{"compound": "La2Au15Sn2", "space_group": "R-3m", "method": "DFT (r2SCAN)", "Drude plasma frequency [eV]": 3.75, "RMS Fermi velocity [×10⁵ m/s]": 5.20, "ρ_0λ product [×10⁻¹⁶ Ω m²]": 19.6, "minimum plasma energy ħω_p [eV]": 3.16, "Drude plasma energy (maximum over directions) [eV]": 4.70, "figure of merit ρλ along the optimal transport axis [×10⁻¹⁶ Ω m²]": 13.4}